Calculated properties

r2SCAN+rVV10 with HSE06 band edges run on Ni(111) on BaSO4(100) (baryte structure) finished: ΦBn = 3.25 eV
r2SCAN+rVV10 run on R-3m Pt2Te3 (0001)/R-3m CuAlO2 (01-12) interface finished: shortest distance across the interface = 2.97 angstrom, interface dipole (ID) = 0.11 eV
r2SCAN+rVV10 run on HfSeS/Mo0.25W0.75Se2 van der Waals heterostructure finished: binding energy between the layers = 15.57 meV Å⁻², interlayer distance d = 3.42 angstrom, interfacial dipole shift = 0.053 eV
a dielectric-dependent hybrid + spin-orbit coupling run on β-Al0.25In0.25Ga1.5O3–β-Al1.25In0.25Ga0.5O3 heterointerface on β-Ga2O3(001) (remark: this method failed a lab check: barrier for holes) finished: Ev(β-Al0.25In0.25Ga1.5O3) - Ev(β-Al1.25In0.25Ga0.5O3) = 0.230 eV
r2SCAN+rVV10 with HSE06 band edges run on P6222 NbGe2 (10-10) on a F-43m SiGe (110) substrate (remark: this method failed a lab check: a barrier's change between two metals on one substrate) finished: ΦBn = 0.85 eV, ΦBp = 0.16 eV
r2SCAN with HSE06 band edges run on interface between Ti3SiC2 and ZnSe (001) (remark: this method failed a lab check: a barrier's change between two contacts on one III–V crystal; this method failed a lab check: a barrier's change between two nitrides or other such compounds on Si or Ge) finished: ΦBn = 0.92 eV, ΦBp = 1.37 eV
r2SCAN+rVV10 with HSE06 band edges run on Fm-3m Th (100) on a P21/c Ba2Bi2O5 (011) substrate (remark: this method failed a lab check: a barrier's change between two metals on one substrate) finished: ΦBn = 0.24 eV, ΦBp = 2.49 eV
r2SCAN run on interstitial O at the type-A NiSi2(111)/Si(111) interface, 0.49×10¹⁴ per cm² (remark: an idealized interface; this method failed its lab check) finished: ΔE_seg (bulk Si → interface) = 0.08 eV, E_seg (relative to bulk NiSi2) = -1.41 eV, n-SBH shift relative to the undoped interface = 0.02 eV
a dielectric-dependent hybrid + spin-orbit coupling run on Sr0.5Pb0.5Hf0.75Sn0.25O3–PbZr0.25Hf0.75O3 heterointerface on SrHf0.75Ti0.25O3(001) finished: Ev(Sr0.5Pb0.5Hf0.75Sn0.25O3) - Ev(PbZr0.25Hf0.75O3) = -0.031 eV, computed bandgap of Sr0.5Pb0.5Hf0.75Sn0.25O3 = 4.262 eV, computed bandgap of PbZr0.25Hf0.75O3 = 2.945 eV
r2SCAN+rVV10 run on P-3m1 Sc2C (01-11)/P21/c HfO2 (11-1) interface finished: shortest distance across the interface = 2.12 angstrom, interface dipole (ID) = -0.60 eV
r2SCAN+rVV10 with HSE06 band edges run on Amm2 BaTiO3 (100) on top of R-3m TlBiTe2 (10-14) finished: Ec(BaTiO3) - Ec(TlBiTe2) = 0.59 eV
a dielectric-dependent hybrid + spin-orbit coupling run on La0.5Bi0.5InO3/LaIn0.5Lu0.5O3 on LaIn0.5Lu0.5O3(001) (remark: this method failed a lab check: barrier for electrons) finished: Ec(LaIn0.5Lu0.5O3) - Ec(La0.5Bi0.5InO3) = 1.618 eV
r2SCAN+rVV10 run on BiTeBr/WSi2N4 van der Waals heterostructure finished: binding energy between the layers = 13.95 meV Å⁻², interlayer distance d = 3.356 angstrom, interfacial dipole shift = 0.074 eV
r2SCAN run on interface between AuCu3 and Ga2AsP (110) finished: interface energy per unit area = 0.94 J m⁻²
r2SCAN+rVV10 with HSE06 band edges run on R-3c RhF3 (01-12) on top of P63mc ZnO (10-10) finished: Ev(RhF3) - Ev(ZnO) = -0.41 eV, Ec(RhF3) - Ec(ZnO) = 0.27 eV
r2SCAN+rVV10 run on Ga2O3 (01−12) (corundum type) with a Rh (001) overlayer finished: equilibrium interfacial distance d0 = 1.73 angstrom
r2SCAN+rVV10 run on Cmc21 Rb2S3 (110)/Fm-3m CaF2 (111) interface finished: work of separation W_sep = 0.27 J m⁻², shortest distance across the interface = 2.80 angstrom, interface dipole (ID) = -0.20 eV
r2SCAN run on interface between PdSn4 and AlGaSb2 (110) finished: interface energy per unit area = 0.47 J m⁻²
r2SCAN run on crystalline WZr/a-HfSiO4 (remark: a learned potential made the glass) finished: Φm of the separated electrode = 3.832 eV, unrelaxed W_sep = 3.117 J m⁻²
r2SCAN+rVV10 with HSE06 band edges run on P63/mmc C (0001) on a P-1 In4Sn3O12 (001) substrate (remark: this method failed a lab check: a barrier's change between two metals on one substrate) finished: ΦBn = -0.11 eV, ΦBp = 2.89 eV
r2SCAN run on Ca2N on Ge(111) finished: interface energy per unit area = -0.25 J m⁻²
dielectric-dependent PBE0 run on a-LaO0.91N0.39/SiGe gate stack (remark: a learned potential made the glass; this method failed its lab check) finished: computed band-gap energy of the gate insulator = 2.800 eV
r2SCAN run on interface between Ir and ZnSe (110) finished: interface energy per unit area = 1.77 J m⁻²
r2SCAN+rVV10 with HSE06 band edges run on P31c Si3N4(10-10) on P4mm BaTiO3(110) finished: Ev(Si3N4) - Ev(BaTiO3) = 2.16 eV, Ec(Si3N4) - Ec(BaTiO3) = 5.02 eV